| Compound | Space group | Case | Method | Remark | Formation energy per atom [eV atom⁻¹] | experiment |
|---|---|---|---|---|---|---|
| BiSbTa2Se8 | - | sheet | PET-MAD-S 1.6 (machine-learned potential) | - | -0.45 | - |
| monoclinic YVS₆ | Pm, monoclinic | two-dimensional (2D) nanosheet, 1 layer | rVV10 | doubtful: it includes the strain energy of another functional's geometry | -0.93 | - |
| rhombohedral LaAlO₃ | R3̄c, rhombohedral | - | r2SCAN | - | -3.62 | formation enthalpy -3588 kJ/mol for La2Al2O6 (298 K) |
| Sc3RuIr2P3 | Amm2 | - | vdW-DF-C09 | doubtful: it includes the strain energy of another functional's geometry | -1.27 | - |